Simulation summary

At the r2SCAN level, Fe3 Ti2 Zr1 [P4/mmm] shows a quadrupole coupling size (Ti) of 1.34 MHz and a highest NQR line (Ti) of 0.288 MHz.
According to r2SCAN, Be2 F6 Zn1 [C2/c] has a quadrupole coupling size (Be) of 0.232 MHz and a highest NQR line (Be) of 0.126 MHz.
At the r2SCAN level, Ge1 La2 N5 Ta1 [Cmc2_1] shows a quadrupole coupling size (Ta) of 894 MHz and a highest NQR line (Ta) of 180 MHz.
According to r2SCAN, Au3 Ge1 La2 Zn4 [P-4m2] has a quadrupole coupling size (Ge) of 56.9 MHz and a highest NQR line (Ge) of 9.49 MHz.
According to r2SCAN, In5 Mg2 Sc1 [I4/mmm] has a quadrupole coupling size (Mg) of 3.80 MHz and a highest NQR line (Mg) of 1.09 MHz.
According to r²SCAN+rVV10, Cs1 Np1 Rb1 S3 [C2/c] has a quadrupole coupling size (Rb) of 12.7 MHz and a highest NQR line (Rb) of 6.70 MHz.
According to r2SCAN, Ba1 Cu1 Se3 Ti1 [Cmcm] has a quadrupole coupling size (Cu) of 0.913 MHz, a highest NQR line (Cu) of 0.491 MHz, a field gradient Vzz (Ti) of 5.76 ×10²¹ V/m², a field gradient's asymmetry (Ti) of 0.73, a quadrupole coupling size (Ti) of 34.4 MHz and a highest NQR line (Ti) of 6.96 MHz.
At the r2SCAN level, Mn6AlGe [P4/mmm] shows a quadrupole coupling size (Ge) of 6.50 MHz and a highest NQR line (Ge) of 1.08 MHz.
According to r2SCAN, In1 Li3 N2 [Ia-3] has a quadrupole coupling size (In) of 31.5 MHz and a highest NQR line (In) of 5.25 MHz.
According to r²SCAN+rVV10, Cs3Sc3TiS8 [R-3m] has a quadrupole coupling size (Sc) of 4.35 MHz, a highest NQR line (Sc) of 0.846 MHz, a field gradient Vzz (Ti) of 0.27 ×10²¹ V/m², a field gradient's asymmetry (Ti) of 0.00, a quadrupole coupling size (Ti) of 1.62 MHz and a highest NQR line (Ti) of 0.347 MHz.
According to r2SCAN, GdVO4 [I41/a] has a quadrupole coupling size (V) of 5.82 MHz, a highest NQR line (V) of 1.25 MHz, a field gradient Vzz (O) of 2.99 ×10²¹ V/m², a field gradient's asymmetry (O) of 0.60, a quadrupole coupling size (O) of 1.85 MHz and a highest NQR line (O) of 0.523 MHz.
At the r²SCAN+U level, Cs2 Cu1 F12 Fe3 [P-1] shows a quadrupole coupling size (Cu) of 116 MHz and a highest NQR line (Cu) of 62.8 MHz.